Calculated properties

At the r2SCAN+rVV10 level, Ba3V2Se3S4 in P63 shows a barium electric field gradient (V_zz) of -10.9 ×10²¹ V/m², a quadrupole asymmetry parameter for barium of 0.42, a Ba quadrupolar coupling constant C_Q (absolute value) of 62.3 MHz, a maximum barium nuclear quadrupole resonance (NQR) frequency of 32.1 MHz, a selenium electric field gradient (V_zz) of 3.63 ×10²¹ V/m² and a quadrupole asymmetry parameter for selenium of 0.56.
At the DFT-r2SCAN level, K10SrSi12 in I-43m shows an energy separation ΔE to the next valence band of 0.00 eV.
At the r2SCAN+rVV10 level, the cerium silver telluride CeAg3Te3 in R-3 shows a NN Ag–Te separation of 2.79 Å and a NN Ce–Te separation of 3.18 Å.
At the r2SCAN+rVV10 level, La4AsTe2S in P2/m shows a S quadrupolar coupling constant C_Q (absolute value) of 0.568 MHz and a maximum sulfur nuclear quadrupole resonance (NQR) frequency of 0.285 MHz.